DFT results

Sr2ScPt3As4 (space group P-4m2) by r2SCAN → incompressibility 97 GPa
CeTe6Tl9 (space group I4/m, tetragonal) by r2SCAN+rVV10 → incompressibility 30 GPa
AuGeMg2 (space group P4/mmm, tetragonal) by r2SCAN → incompressibility 72 GPa
Fe6Ga6Mn (space group Immm, orthorhombic) by r2SCAN → incompressibility 132 GPa